We ran RPBE//r²SCAN+rVV10 on the reaction O(surface) + 2 HF(g) → 2 F(surface) + H2O(g) on fluorine-terminated rutile SnO2(110) (terminal F: 4.7 nm⁻², bridging F: 4.7 nm⁻²) after O → 2 F substitution at 2.3 sites/nm² (1.29 nm² cell) (remark: not checked against measurements; a rebuilt layer, which a real surface needn't reach; sensitive to the slab's thickness) and found that its integral reaction energy at this coverage, averaged from zero coverage is -0.25 eV and its average reaction energy from 1.6 per nm² to this coverage is -0.96 eV.